Simulation summary

| Compound | Symmetry | Case | Functional | Result |
|---|---|---|---|---|
| SeO2 | P42/mbc | (201) surface, slab: large | the study of adsorption in HSE06 (starting from r2SCAN+rVV10's structures) | adsorption energy E_ads of H at the HSE06 level -0.50 eV |
| K₄SnS₄ | P-43n, #218 | - | r2SCAN+rVV10 | ΔEf -1.25 eV atom⁻¹ |
| calcium tetrafluoroborate | I-4m2, #119 | - | PBE0 | net magnetic moment μ 0.00 μB/atom |
| Ca₄Be₃(SeO₄)F₁₂ | P1, #1 | - | r2SCAN+rVV10 | average volume per atom 11.6 Å³/atom |
| LiTiV₂F₁₅ | R3c, #161 | - | r2SCAN+U+rVV10 | shear modulus of elasticity 20 GPa; tensile modulus 47 GPa |
| RbPbBiTeO₆ | Pmn2₁, #31 | - | DFT-r2SCAN | decomposition energy ΔEd (compound minus competing phases) 5 meV atom⁻¹ |
| PtZr₂N₂ | P-3m1, #164 | - | DFT-r2SCAN | shear modulus of elasticity 57 GPa; tensile modulus 154 GPa |
| Ti4Ru7As6 | Im-3m | interstitial He | revTPSS | difference in total cell magnetic moment (with minus without one interstitial He atom) 0.00 μ_B |